First-principles data

We ran Boltzmann equation in r2SCAN, with In's mass set to 27 on AgZn2InTe4 in I-42m (temperature: 300, mass of: In, mass: 27.0) and found that its Tr(κ_ph)/3 at T = 300 K from the phonon Boltzmann equation at the r2SCAN level, with one atomic species assigned a different mass is 3.73 W/(m·K), its maximum directional κ_L at 300 K from the r2SCAN phonon Boltzmann transport equation with one element's mass modified is 3.83 W/(m·K), its smallest principal component of the lattice thermal conductivity tensor at 300 K from the Boltzmann transport equation with r²SCAN and a modified mass for one element is 3.52 W/(m·K), its ratio of κ_ph along the most conductive direction to that along the least conductive at 300 K with one element assigned a different mass (Boltzmann transport, r²SCAN meta-GGA) is 1.09, its direction-averaged κ_L at 300 K without isotope scattering (r2SCAN phonon BTE, modified atomic mass for one element) is 3.77 W/(m·K) and its average phonon linewidth-to-frequency ratio at 300 K from the r2SCAN Boltzmann transport equation with the mass of one element modified is 1.53 %.

We ran DFT-r2SCAN on Fe8Co2Ga in R3m and found that its highest magnetic moment on any atom is 2.99 μ_B, its μ_0M_s is 2.25 T, its Fermi-level spin polarization magnitude is 23 % and its min(E_non-FM) − E_FM is 39 meV per magnetic atom.